Crystal; Case; Method; Remark; IR intensity per cell from the dynamic dipole normal to the surface [km/mol]
α-cristobalite SiO2(101) surface with 4.9 single silanol groups per nm²; "band of the Si-O stretch of OH bonded to Si (mixed with the motion of the slab's own bonds; 2 modes per cell) at the reacting site after the step O-H* + Si(nPr)Cl3 → O-SiCl3* + C3H8, lateral cell size 1.6 nm²"; rev-vdW-DF2; "not checked against measurements; the product may have lower forms"; 21